Crystal & Case & Theory & Remark & Mean length of the stretching bonds [Å] & Cartesian force constant between the bond's two atoms (along the bond) [eV/Å²] & Hydrogen-bond length from H to Cl [Å] \\
\hline
α-cristobalite SiO2(101) with 4.9 single silanols per nm² & band of the O-H stretch of weakly hydrogen-bonded OH bonded to Si (one mode per cell) at the reacting site after the step Si-O-H* + HfCl4 → Si-O-HfCl3* + HCl (earlier: SiCl4 binds at O-H and loses Cl as HCl, then H2O replaces the grafted group's Cl with OH, releasing HCl (three times)), 1.6 nm² cell & r2SCAN+rVV10 & the product may have lower forms & 0.973 & 44.4 & 2.37 \\